Experimentally, CrF3 (R-3c) has a density of 3.8 g/cm³ (rhombohedral) and a bulk modulus of 29.2 GPa.
Q: What does r2SCAN+U give for CrF₃ (chromium fluoride) in R-3c?
A: The G is 46.8 GPa, the Young's modulus is 103 GPa, the Poisson's ratio σ is 0.11, the mass per unit volume is 3.90 g/cm3, the bulk modulus −V(∂P/∂V) is 37.9 GPa and the AU is 3.2.